* Co at the Σ7 (321)[-111] symmetric tilt grain boundary in fcc Ir, substituting for Ir, 1.21 solute atoms per nm²: r2SCAN shortest Co-Ir contact 2.69 Å, q_Bader(Co solute) 0.62 e, change in grain boundary normal expansion with respect to the clean boundary -0.02 Å, local magnetic moment on the Co solute 1.99 μB